compound & symmetry & theory & result \\
\hline
V$_2$MnNiIr$_2$Al$_2$ & P-4m2 & DFT (r2SCAN) & site moments (V) 1.15 μB; site moments (Mn) -2.87 μB; site moments (Ni) 0.64 μB \\
Sr$_7$CaMn$_2$Fe$_6$O$_{24}$ & Amm2 & r2SCAN+U & site moments (Mn) 2.81 μB \\
V$_4$GeC$_2$ & R-3m & DFT (r2SCAN) & site moments (C) -0.04 μB \\
Na$_3$Ce$_3$GeS$_8$ & R-3m & r2SCAN+rVV10 & site moments (Ce) 0.40 μB \\